DFT results

[r2SCAN shifted to the HSE06 gap] La2Ag2O2TeS (P4mm): calculated onset above band gap = 0.11 eV, onset of direct absorption at 10 per μm = 3.46 eV, direct absorption at 589 nm = 1.1 per μm, efficiency of an ideal solar cell 0.5 μm thick by direct absorption = 19.2 %
[r2SCAN+rVV10] C26H36N2O4 (P-1, #2): field gradient Vzz (N) = -7.24 ×10²¹ V/m², field gradient's asymmetry (N) = 0.03, quadrupole coupling size (N) = 3.58 MHz, highest NQR line (N) = 2.71 MHz
[r2SCAN+rVV10] YIn3Cl6 (P21/c, #14): mean Bader basin volume (Y) = 13.8 Å³, mean Bader basin volume (In) = 30.0 Å³, mean Bader basin volume (Cl) = 32.2 Å³
[DFT (r2SCAN)] Ta2FeRh (P4/mmm, #123): unscreened plasma energy of free electrons = 4.27 eV, least unscreened plasma energy over polarisations = 2.59 eV, lowest plasmon = 9.90 eV, plasmonic quality −ε1/ε2 at 633 nm = 0.01, sunlight absorbed by an opaque piece = 38 %, daylight through a 10 nm film = 22 %
[DFT (r2SCAN)] NbW6Mo5 (Immm, #71): states at Fermi level with spin-orbit coupling = 0.41 per eV per atom
[r2SCAN+rVV10 shifted to the HSE06 gap] K2Tl2HgBr6 (C2/m): onset of direct absorption at 1 per μm = 2.92 eV, calculated onset above band gap = 0.13 eV, onset of direct absorption at 10 per μm = 3.26 eV, direct absorption at 589 nm = 0.00 per μm, efficiency of an ideal solar cell 0.5 μm thick by direct absorption = 5.4 %
[DFT (r2SCAN)] Cr3GaC (Pm-3m, #221): states at the Fermi level per eV per atom of its element (Cr 3d) = 0.66, states at the Fermi level per eV per atom of its element (Ga 4s) = 0.00, states at the Fermi level per eV per atom of its element (Ga 4p) = 0.007, states at the Fermi level per eV per atom of its element (C 2p) = 0.022
[DFT (r2SCAN)] YPd2 (P6/mmm): permittivity at 633 nm (ε1) = 8.5, permittivity at 633 nm (ε2) = 23
[DFT (r2SCAN)] Ba5Ga2Al3Sn (P-6m2, #187): interband ε2 (0.5 eV) = 19, interband ε2 (0.75 eV) = 14, interband ε2 (1 eV) = 23, interband ε2 (1.25 eV) = 27, interband ε2 (1.5 eV) = 20, interband ε2 (2 eV) = 19
[r2SCAN+rVV10] C15H10CsNO4 (P21, #4): volume = 10 Å³ per atom
[DFT (r2SCAN)] BaSrCu2As2 (P-3m1): interband ε2 (3 eV) = 9.8, interband ε2 (5 eV) = 5.4
[DFT (r2SCAN)] Li2NiPdH6 (Fm-3m, #225): highest NQR line (H) = 0.062 MHz
[DFT (r2SCAN)] GdURu2 (P4/mmm): mean Bader basin volume (Gd) = 17.8 Å³, mean Bader basin volume (U) = 18.4 Å³, mean Bader basin volume (Ru) = 21.5 Å³
[DFT (r2SCAN)] Ni3Zn7 (C2/m): electrons per atom (filled shells, Ni 3d) = 9.1, band centre from the Fermi level (filled shells, Ni 3d) = -1.80 eV, electrons per atom (filled shells, Zn 3d) = 10, band centre from the Fermi level (filled shells, Zn 3d) = -7.79 eV
[DFT (r2SCAN)] Ba4LaPd3O12 (C2/m, #12): shear modulus = 35.9 GPa, Young's modulus = 96.5 GPa, Poisson ratio = 0.34, density = 6.47 g/cm³, hydrostatic bulk modulus = 101 GPa, universal anisotropy index = 0.59
[DFT (r2SCAN)] Co4NiAl5 (P4/mmm, #123): electrons per atom (filled shells, Co 3d) = 8.1, band centre from the Fermi level (filled shells, Co 3d) = -1.98 eV, electrons per atom (filled shells, Ni 3d) = 9.0, band centre from the Fermi level (filled shells, Ni 3d) = -2.54 eV, electrons per atom (filled shells, Al 3p) = 2.3, band centre from the Fermi level (filled shells, Al 3p) = -4.43 eV
[r2SCAN+rVV10] SrI2 (Pbca, #61): electron density of states mass = 2.7 m_e, effective density of conduction states at 300 K = 1.1e+20 per cm³, distance to the next conduction band = 0.00 eV, hole mass = 2.2 m_e, hole density of states mass = 7.1 m_e, effective density of valence states at 300 K = 4.7e+20 per cm³
[r2SCAN+rVV10] ordered YTe0.8Se0.2 (I4/mmm, #139): mean Bader charge (Y) = 1.60 e, mean Bader charge (Te) = -1.56 e, mean Bader charge (Se) = -1.78 e
[r2SCAN+U+rVV10] ordered Rb1.5Na0.5CoCl4 (P-3m1, #164): mean Bader basin volume (Rb) = 29.4 Å³, mean Bader basin volume (Na) = 8.4 Å³, mean Bader basin volume (Co) = 12.7 Å³, mean Bader basin volume (Cl) = 34.8 Å³
[r2SCAN+U] CoGaRhO4 (P4122, #91): volume = 11 Å³ per atom
[DFT (r2SCAN)] Ag3Au12Sn (P4/mmm, #123): electrons per atom (filled shells, Ag 4d) = 9.9, band centre from the Fermi level (filled shells, Ag 4d) = -4.54 eV, electrons per atom (filled shells, Au 5d) = 9.8, band centre from the Fermi level (filled shells, Au 5d) = -4.37 eV, electrons per atom (filled shells, Sn 5s) = 1.7, band centre from the Fermi level (filled shells, Sn 5s) = -7.33 eV
[DFT (r2SCAN)] Sc5Zr2 (C2/c, #15): mean Bader basin volume (Sc) = 17.2 Å³, mean Bader basin volume (Zr) = 42.2 Å³
[DFT (r2SCAN)] Hf3CuO (Cmcm, #63): electrons per atom (filled shells, Hf 5d) = 3.0, band centre from the Fermi level (filled shells, Hf 5d) = -2.30 eV, electrons per atom (filled shells, Cu 3d) = 9.6, band centre from the Fermi level (filled shells, Cu 3d) = -3.91 eV, electrons per atom (filled shells, O 2p) = 4.8, band centre from the Fermi level (filled shells, O 2p) = -7.81 eV
[DFT (r2SCAN)] Ta4Nb3W2 (C2/m, #12): bulk modulus = 213 GPa